Calculated properties

r2SCAN meta-GGA gives monoclinic ordered PdGe0.5Si0.5 (Cm, no. 8) (on the lattice of Ni2GeSi) a calculated E_gap of 0.00 eV. mBJ predicts that trigonal Al5 B1 N5 P1 (P3m1, no. 156) (+1.6% uniaxial strain along [0001]) has a calculated E_gap of 2.41 eV. As measured, CoGe2 (phase not stated) has a band gap of 0 eV (metallic, no gap). DFT (PBE) gives orthorhombic cobalt digermanide (Cmce, no. 64) a calculated E_gap of 0.00 eV. optB88-vdW gives monoclinic ordered NiSi0.25Ge0.75 (Pm, no. 6) (+1% uniaxial strain along [001]) a calculated E_gap of 0.00 eV. PBE+D3(BJ) predicts that tetragonal copper(II) selenide (P4/nmm, no. 129) (-2.25% uniaxial strain along [100], other dimensions held) has a calculated E_gap of 0.00 eV. Experimentally, unstrained WS2 (3R, R3m) has an optical gap of 2.07 eV. HSE06@PBE gives 3R-tungsten disulfide (R3m, no. 160) (-2.4% biaxial strain in the (0001) plane) a calculated E_gap of 1.42 eV. Measurements on C (phase not stated) find a band gap of 5.4 eV. PBE+D2 gives C (R-3m) a calculated E_gap of 0.00 eV. rSCAN predicts that tetragonal Ba1 Mn1 Sb2 (I4/mmm, no. 139) has a calculated E_gap of 0.00 eV. DFT (PBEsol) predicts that Zr2N (P42/mnm) (-4.5% biaxial strain in the (001) plane) has a calculated E_gap of 0.00 eV. Experiment gives GeTe (amorphous) an optical gap of 0.7 eV (298 K, Tauc gap). HSEsol gives GeTe (P63/mmc) a calculated E_gap of 0.00 eV. r2SCAN meta-GGA gives hexagonal Cu1 In2 O6 Sn1 (P-6m2, no. 187) (at 10 GPa) a calculated E_gap of 0.00 eV. HSE06@PBE gives Ru4CSi3 (R3) (remark: doubtful: the step to a band edge, which was taken from another method's bands, may not hold here) a calculated E_gap of 0.39 eV.